Computed values

According to r2SCAN meta-GGA, GdYFe₂O₆(211) (#26) has a surface energy per unit area of 1.29 J/m². At the r2SCAN meta-GGA level, BaLaPd₄Si₄ (#123) shows a magnetic moment of 0.00 μB/atom. According to r2SCAN meta-GGA, Ba₃In₂O₅Cl₂ (#139) has a magnetic moment of 0.00 μB/atom. At the r²SCAN+rVV10 level, Ag₂ScIn₂TaS₈ (#17) shows a theoretical E_gap of 1.04 eV.